HSE06 on r2SCAN geometries predicts that a Zn atom (bonded to 4 O; 3.05 Å from the defect) at an O vacancy with one H 3.8 Å away (charge -1; as H on metal; the missing O was bonded to 1 In, 1 Ga and 2 Zn; the metals nearest to the vacant site are Zn at 1.6 Å, In at 1.6 Å, Zn at 2.1 Å, Zn at 2.4 Å and Ga at 2.9 Å) in amorphous In-Ga-Zn oxide (In:Ga:Zn = 1:1:4) (remark: such values missed their lab check; a learned potential made the glass; it may ionize in a larger cell; metals trap two of the electrons, and in HSE06 such forms are almost never as stable as charge +1) has a ⁶⁷Zn quadrupolar coupling constant C_Q of 14.4 MHz.
optB88-vdW//rev-vdW-DF2 gives Ti(N(CH3)2)3Cp adsorbed on Si-terminated C54-TiSi2(111) precovered with 2.8 (Cp) per nm² (1.82 nm² cell) (remark: the same calculation in rev-vdW-DF2 missed its lab check on clean surfaces) an E_form vs. Ti(N(CH3)2)3Cp(g) of -0.95 eV.
HSE06 predicts that P21/c HfO2 with 6.25% of the cations replaced by Sr and 12.5% by Ta (σ = 0, single SQS configuration, Hf26Ta4Sr2O64) (remark: not checked against measurements) has a shortest lattice parameter of the pseudocubic cell of 5.151 Å, an intermediate axis length of the pseudocubic unit cell of 5.188 Å and a length of the longest pseudocubic cell edge of 5.314 Å.
DD-PBE0 on HSE06 geometries gives B substituting for Ge adjacent to interstitial F in zinc-blende Si0.5Ge0.5 (an ordered alloy, charge -1, spin 1/2, about Cs symmetry, nucleus: Ge with 4 Si at 2.40 to 2.41 Å, 3.25 Å from the atom with the most spin) (remark: this charge is never the stable one; probably depends on the cell's size) an atomic spin population (Voronoi partitioning) of 0.021 electrons.
LC-ωPBE-D3(BJ)/SMD//B3LYP-D4 predicts that Ga–P bond oxidation in Ga(OH)2(H2O)-PH2 (GaP cluster model) by aqueous H2O2 (3 extra explicit H2O, [etchant] = 1 M, multistep oxidation pathway) (remark: this method missed its lab check; includes the metal's uptake of water; the metal may hold too few waters) has a first transition-state Gibbs energy referenced to infinitely separated reactants (gallium–oxygen bond formation and 2 hydrogen transfers, 25 °C) of 38.5 kJ/mol, a Gibbs free energy of the first intermediate (bond intact, new non-water ligand on the metal) relative to the separated reactants at 25 °C of 7.5 kJ/mol, a Gibbs energy ΔG of transition state 2 (transfer of hydrogen) relative to the infinitely separated reactants at 25 °C of 60.1 kJ/mol, a relative free energy of the bond-intact second intermediate bearing a new non-aqua ligand on the metal (25 °C, sum of isolated reactants set to zero) of 21.2 kJ/mol and a TS3 ΔG relative to infinitely separated reactants, P-O bond formation, Ga-P bond cleavage, O-O bond cleavage and H transfer, 25 °C of 114.1 kJ/mol.
r2SCAN+rVV10 predicts that a single Ga adatom on Si(111), with one F on each top Si atom (remark: this method missed its lab check on metal adatoms; may depend on the cell and k-mesh; an idealized termination) has an E_ads (vs. isolated atom, negative = bound) of -1.492 eV.
r2SCAN predicts that Cl substituting for O adjacent to an O vacancy in monoclinic ZrO2 (-1 charge state, on the oxygen site with 3 zirconium neighbors between 2.05 and 2.16 Å) has a Bader charge on a single Zr atom at 1.9 Å from the defect centre of 1.85 e, a Bader charge on a single O atom at 2.5 Å from the defect centre of -1.34 e, a Bader charge on a single Zr atom at 2.6 Å from the defect centre of 2.32 e, a Bader charge on a single O atom at 2.7 Å from the defect centre of -1.36 e, a q_Bader(O) averaged over 2 atoms 2.8 Å from the defect center of -1.33 e and a Bader charge on a single Zr atom at 2.9 Å from the defect centre of 2.15 e.
transition-state theory on PBEsol with r2SCAN+rVV10's prefactor predicts that a single Mn adatom at an A step (with a square microfacet) of Mg(0001) (remark: the same calculation in r2SCAN+rVV10 missed its lab check on barriers; the adatom is metastable, as it's lower once it enters or rearranges the surface) has a k_edge per path for hopping along the step foot (T = 25 °C) of 2.1e+06 s⁻¹, a k_edge per path for hopping along the step foot (T = 100 °C) of 3.6e+07 s⁻¹, a k_edge per path for hopping along the step foot (T = 250 °C) of 9.3e+08 s⁻¹ and a k_edge per path for hopping along the step foot (T = 400 °C) of 5.7e+09 s⁻¹.
HSE06 predicts that Ag on Si's site in 4H-SiC (P63mc) (4H polytype, charge -2, spin 1/2, on the hexagonal site of Si, about C1 symmetry, nucleus: Si with 4 C at 1.83 to 1.90 Å, 4.94 Å from the atom with the most spin) (remark: rough, as it's sensitive to the k-mesh; the isotropic part lacks core polarization) has a smallest-magnitude principal value of the ²⁹Si hyperfine tensor of 15.7 MHz, a ²⁹Si hyperfine parameter A2 (principal values ordered by magnitude) of 18.0 MHz and a largest-magnitude principal value of the ²⁹Si hyperfine tensor of 18.5 MHz.
HISS gives H interstitial near the amorphous La2O3/amorphous SiO2 interface (within amorphous La2O3, 5.3 Å off interface 2, attached to 1 O in charge state q = +1, to 3 La in charge state q = -1, electron chemical potential at the VBM of a-La2O3, H2 molecules as reference) (remark: one site in one model; not checked against measurements) an E_f (q = +1) of -3.89 eV.
r2SCAN gives an O atom (bonded to 2 Ga and 2 Zn; 3.89 Å from the defect) at interstitial H (charge -1; as a hydroxyl; nearest metals Ga at 2.4 Å, Ga at 2.6 Å, Zn at 2.7 Å, Ga at 2.8 Å and Ga at 2.8 Å) in amorphous Ga-Zn oxide (Ga:Zn = 1:1) (remark: such values missed their lab check; a learned potential made the glass; metals trap two of the electrons) a ¹⁷O quadrupolar coupling constant C_Q of 3.20 MHz and a quadrupolar asymmetry of 0.18.
r2SCAN ΔSCF on r2SCAN+rVV10 geometries gives a C atom (in C11H19O2; bonded to H and 2 C) of reacted 2,2,6,6-tetramethyl-3,5-heptanedione (enol) (split into C11H19O2 (on Hf) and H (on O)) on hydroxylated monoclinic HfO2 (-111) facet with 2.3 terminal OH and 2.3 μ-OH groups per nm² (adsorption density 0.57 nm⁻²) (remark: its lab check passed, but had no case like this; other products may be lower) a binding energy Eb of the carbon 1s level with respect to the vacuum level of the surface without adsorbates (calibrated to one measured line) of 289.29 eV.
transition-state theory on RPBE-D3(0) on r2SCAN+rVV10 geometries predicts that a lone HF molecule on free-standing graphene with an N_4-divacancy complex, i.e. 4 rim atoms replaced by N (remark: not checked against measurements; rough, by a factor of ten or more; no tunnelling) has a decadic logarithm of the sheet penetration rate (s⁻¹ per opening, from free gas at 1 bar, 25 °C) of -48.4 and a decadic logarithm of the sheet penetration rate (s⁻¹ per opening, from free gas at 1 bar, 400 °C) of -19.0.
LAK ΔSCF on r2SCAN geometries predicts that an In atom (neighbours O at 2.00, 2.13 and 2.15 Å; H at 1.73 Å; nearest metal Zn at 3.29 Å; 1.73 Å from the defect) at an O vacancy with one H 3.5 Å away (charge -1; as H on metal; the missing O was bonded to 3 In and 1 Zn; the metals nearest to the vacant site are Zn at 1.5 Å, Zn at 1.7 Å, Zn at 1.8 Å, Zn at 2.4 Å and Zn at 3.2 Å) in amorphous form of InGaZnO4 (remark: not checked against measurements; a learned potential made the glass; metals trap two of the electrons, and in HSE06 such forms are almost never as stable as charge +1; includes a lasting rearrangement of the glass; without the cell's charged background, about 0.2 eV higher per unit of positive charge) has an In 3d core-level shift (CLS) from the mean In binding energy in the pristine film of -0.18 eV.
r2SCAN gives Ga-site-doped GaN (P63mc, [Zr]/([Zr]+[Ga]) = 2.78%, N_Zr = 1.2×10²¹ cm⁻³) (periodically repeated neutral dopants, lattice constants fixed at the undoped r2SCAN values, no SOC) (remark: not checked against measurements) a height of the Fermi level above the conduction band bottom in the undoped crystal with the same free-electron density and a uniform neutralising background of 1.343 eV.
r2SCAN predicts that an O atom (bonded to 4 Zn; 3.81 Å from the defect) at an O vacancy holding two H (charge 0; as two H on metals; the missing O was bonded to 2 In and 2 Zn; nearest metals Zn at 1.9 Å, In at 2.2 Å, In at 2.5 Å, Zn at 2.7 Å and Zn at 3.6 Å) in amorphous InZnO_x (In/Zn = 1/5) (remark: not checked against measurements; a learned potential made the glass; with the core hole its sign may differ) has an O 1s binding energy shift in the initial-state approximation, relative to the O mean in the pristine film of -0.01 eV and an O 1s binding energy shift in the initial-state approximation, relative to the same atom without the defect of 0.02 eV.
r2SCAN+rVV10//rev-vdW-DF2 gives surface-bound CH3C(CH3)NCHCHN on aluminum-terminated NiAl(100) (remark: the same calculation in rev-vdW-DF2 missed its lab check) a formation energy (gas-phase references: CH4, NH3, H2) of 3.78 eV.
r2SCAN+rVV10 gives 4-atom Mn cluster on the Ir(111) surface (unreacted with the surface) (remark: this method missed its lab check) a heaped or upright minus flat-lying energy difference of 2.03 eV.
r2SCAN+rVV10 predicts that the reaction WF6 → WF5* + F* (dissociative adsorption) on pristine Rh(111) surface (periodic surface cell, 0.99 nm²) (remark: r2SCAN+rVV10's magnetism here may be an artefact; the saddle covers only part of the step; the saddle may be that of another motion) has a TS bond length of the W–F bond that is cleaved of 3.39 Å and a lower bound on ν_imag at the transition state of 28 cm-1.
optB88-vdW on rev-vdW-DF2 geometries gives an ordered monolayer of the alcohol C8H18O (R-OH → RO* + ½ H2, R = octyl) on adsorbate-free RuAl(110) (packing density 3.19 molecules/nm², 2 per supercell) (remark: not checked against measurements; r2SCAN+rVV10's magnetism here may be an artefact) an energy change per molecule on reaction of the gas with the uncoated surface (negative if energy is released) of -1.93 eV.
r2SCAN+rVV10 gives an α-PbO2-type TiO2 supercell of 16 formula units with 1 Ti replaced by Be and another 2 by Sb (most stable of the configurations tested, unstressed, P1 space group) (remark: not checked against measurements; the α-PbO2-type cell is partly reconstructed; the α-PbO2-type cell's phonons weren't tested) a smallest of the lattice parameters a, b and c of 4.552 Å, a length of the second-longest cell vector of 4.911 Å, a largest lattice constant of 5.525 Å, a Vf.u. of 30.88 Å3 and a max. displacement from ideal site of 1.23 Å.
r2SCAN gives Si substituting for Ga adjacent to a Ga vacancy in GaN (μ_tot(q = +1) = 1 μB, μ_tot(q = 0) = 2 μB) (remark: the spin is unsure; may be a broken-symmetry spin state) a ΔQ (+1/0) of 1.36 amu^½ Å and a maximum displacement of any atom between the q = +1 and q = 0 geometries of 0.11 Å.
HSE06 predicts that interstitial H near the Al2O3/In-terminated InP(001) interface (6.1 Å into the InP from interface 2, the lower cation-terminated (001) face of InP against Al2O3, bonded to 1 P at charge +1, bonded to 1 In at charge -1) (remark: one site in one model; this method missed its lab check) has an isotropic In-115 hyperfine coupling constant of the atom with the largest spin density, charge state 0 of 3833.4 MHz.
HSE06 on r2SCAN+rVV10 geometries predicts that parallel AbC BcA-stacked bilayer ZnI2 (CdI2-type) (site letters run upward through the stack, cations lowercase and anions uppercase) (remark: not checked against measurements) has an Ev relative to the top-surface vacuum level (maximum at k = 0.22 × ΓM from Γ) of -6.657 eV, a share of the VBM partial charge density in layer 1 from the bottom of 50 %, a share of the VBM partial charge density in layer 2 from the bottom of 50 %, a vacuum-aligned CBM at M (top-side vacuum reference) of -3.879 eV, a layer-resolved CBM weight (layer 1, numbered bottom to top) of 50 % and a layer-resolved CBM weight (layer 2, numbered bottom to top) of 50 %.
HSE06 on r2SCAN geometries gives an O atom (bonded to 3 Ga and 1 Zn; 3.75 Å from the defect) at interstitial H (charge -1; as a hydroxyl; nearest metals Ga at 2.4 Å, Zn at 2.5 Å, Zn at 2.6 Å, Zn at 2.6 Å and Ga at 2.7 Å) in amorphous GaZnO_x (Ga/Zn = 2/1) (remark: such values missed their lab check; a learned potential made the glass; metals trap two of the electrons; includes a lasting rearrangement of the glass) a ¹⁷O quadrupolar coupling constant C_Q of -2.59 MHz.
LDA on r2SCAN+rVV10 geometries predicts that a shorted capacitor of wurtzite Al0.67Sc0.33N (0001) on Mo(110) and under Ti-ended TiN(111) (8 cation planes thick, ordered alloy with zigzag chains of the rarer cation, bcc Mo and rock-salt TiN strained to fit the film, abrupt single-domain model) (remark: not checked against measurements; the top electrode is strained by up to 5.6%; such voltages were far off in lab checks, mostly with the wrong sign) has a built-in voltage Vbi (top minus bottom electron barrier, D = 0) of -0.03 V.
r2SCAN gives Mg substituting for Al adjacent to S substituting for N in AlN (defect charge of 0) (remark: such values missed their lab check) an initial-state chemical shift of the N 1s binding energy with respect to the defect-free host, averaged over 3 atoms located 2.4 Å from the center of the defect of -0.82 eV, a N 1s EB(defective) − EB(pristine) in the initial-state picture for an atom 3.4 Å from the defect centre of 0.10 eV and a N 1s EB(defective) − EB(pristine) in the initial-state picture for an atom 3.7 Å from the defect centre of 0.28 eV.
PBE0-D3(BJ) on r2SCAN+rVV10 geometries predicts that one Xe atom in a-SiBCN (8 at.% H, Si28B24N54C8H10 supercell) (min.-energy site, 1 cell, d(center–nearest atom) = 3 Å in pristine glass, min. contact d(Xe···H) = 3.03 Å) (remark: not checked against measurements; the glass is a bond-switching model) has a binding energy of the dissolved species in the host (free gas as zero, negative if bound) of -0.34 eV.
LC-ωPBE-D3(BJ)/SMD//B3LYP-D4 gives the aqueous reaction S(O)2(OH)(OOH) + H16O2Si10 (SMILES O[Si]1(O)[SiH]2[SiH2][SiH]3[SiH2][SiH]([SiH2]2)[SiH2][SiH]1[SiH2]3) → H2SO4 + H16O3Si10 (SMILES O[Si]1(O)O[SiH]2[SiH2][SiH]3[SiH2][SiH]([SiH2]2)[SiH2][SiH]1[SiH2]3) (undissociated molecules at 1 mol/L in pure water, no explicit solvent) (remark: checked against only a few measurements) a change in Gibbs energy on reaction at 25 °C of -530.0 kJ/mol.
r2SCAN on r2SCAN+rVV10 geometries predicts that a C atom (in C3H9Si; bonded to 3 H and Si; one of 2 alike) of the adsorbed product of the step SiMe3(NMe2) → SiMe3* + NMe2* on bare Re(0001) (coverage 0.95 per nm²) (remark: the product may have lower forms) has a Bader charge on C in the ground state of -0.69 e, a Bader charge of C with the core hole (hole charge included) of -1.38 e, a number of electrons gained by the adsorbate on core-hole formation from Bader analysis, which overestimates the charge transfer of 0.58 and an initial-state ΔBE(C 1s) range across like atoms (max − min) of 0.33 eV.
PBEsol on r2SCAN geometries gives interstitial Rh (Rh_i) diffusion in cubic TiN (Fm-3m, No. 225) (remark: not checked against measurements) a migration barrier in all three dimensions of 0.54 eV and a formation energy of the highest transition state for Rh migration, referenced to bulk Rh of 10.09 eV.
DD-r2SCAN predicts that Hf on In's site next to a vacancy of O in bixbyite In2O3 (Ia-3) (on the In site with 6 O neighbours at a mean 2.19 Å, net spin 0 μB at charge +3 and 1 μB at charge +2) (remark: the pair isn't bound at some charges; the host also self-traps holes; such values missed their lab check) has a photon energy of vertical emission on hole capture at charge +2, if radiative of 1.94 eV.